Calculated properties

| compound | case | functional | remark | result |
|---|---|---|---|---|
| Si(100)-p(2×2) (bare surface, buckled dimers) | reaction SiH3Cl → SiH3* + Cl*, 1.18 nm² supercell | HSE06-D3(BJ)//r2SCAN+rVV10 | r2SCAN+rVV10 missed its lab check on barriers; a lower path may exist | activation energy Ea referenced to the adsorbed state 0.17 eV; apparent activation energy relative to the separated reactants -0.45 eV |
| (101) surface of α-cristobalite SiO2 with a single-silanol density of 4.9 nm⁻² | etch step (*O)3Si(OCH3) + HF(g) → (*O)2SiF(OCH3) + *OH (HF breaking the Si-O back bond), 1.63 nm² surface cell | HSE06-D3(BJ)//r2SCAN+rVV10 | r2SCAN+rVV10 missed its lab check on barriers | forward barrier from the adsorbed state 1.70 eV; ETS (relative to separated reactants) 0.98 eV; energy barrier for the reverse reaction 0.61 eV |